r²SCAN+U predicts that rhombohedral SnNiF6 (10-14) [R-3] (half a layer of F termination above half a layer of F and NiSnF2) has a shift of the outer F atoms toward the vacuum, relative to the slab midplane of 0.00 Å. r2SCAN predicts that tetragonal silver tetrafluoroaurate (001) [I4/mcm] (half a layer of Ag termination above 2 F) has a shift of the outer Ag atoms toward the vacuum, relative to the slab midplane of -0.49 Å. r2SCAN predicts that monoclinic FeSc2Ge2 (20-1) [C2/m] (Sc termination above Ge) has a shift of the outer Sc atoms toward the vacuum, relative to the slab midplane of -0.18 Å. r2SCAN gives the (11-1) surface of Mg2ZrO4 [C2/m] (ending in O over O and Mg) a shift of the outer O atoms toward the vacuum, relative to the slab midplane of -0.12 Å. r2SCAN gives hexagonal titanium monosulphide (0001) [P-6m2] (half a layer of S termination above Ti) a shift of the outer S atoms toward the vacuum, relative to the slab midplane of -0.05 Å. r2SCAN predicts that the (100) surface of Mg [Im-3m] (ending in half a plane of Mg over Mg) has a shift of the outer Mg atoms toward the vacuum, relative to the slab midplane of -0.15 Å. r2SCAN predicts that monoclinic MgTi2O10P2 (001) [P21/c] (Ti termination above 2 O) has a shift of the outer Ti atoms toward the vacuum, relative to the slab midplane of -0.41 Å. r2SCAN gives monoclinic GaV8C4 (010) [C2/m] (GaV8C4 termination above GaV8C4) a shift of the outer Ga atoms toward the vacuum, relative to the slab midplane of -0.38 Å and a shift of the outer C atoms toward the vacuum, relative to the slab midplane of 0.08 Å. r2SCAN gives Ni3P-type Ta3Ge (110) (Ta termination above Ta, Ta and Ge) a shift of the outer Ta atoms toward the vacuum, relative to the slab midplane of -0.33 Å. r²SCAN+U gives monoclinic MoLaO4 (110) [C2/c] (La termination above O) a shift of the outer La atoms toward the vacuum, relative to the slab midplane of -0.32 Å. r2SCAN predicts that hexagonal SnZnCa (11-24) [P63/mmc] (SnZnCa termination above SnZnCa) has a shift of the outer Zn atoms toward the vacuum, relative to the slab midplane of -0.24 Å, a shift of the outer Sn atoms toward the vacuum, relative to the slab midplane of 0.31 Å and a shift of the outer Ca atoms toward the vacuum, relative to the slab midplane of -0.11 Å. r2SCAN gives orthorhombic IrErGe2 (103) [Immm] (ErGe2 termination above 2 Ge) a shift of the outer Er atoms toward the vacuum, relative to the slab midplane of -0.20 Å and a shift of the outer Ge atoms toward the vacuum, relative to the slab midplane of -0.03 Å.